{"formula": "P-for-Si substitution at the (112)[1-10] symmetric tilt grain boundary in WSi2 with the C11b structure", "case": "one solute atom per 0.82 nm²", "xc": "RPBE", "remark": "not checked against measurements; the solute relaxes over 1 Å off that site", "segregation energy at the most stable site, relative to a substitutional site in bulk WSi2 (negative = favorable segregation) [eV]": -0.85}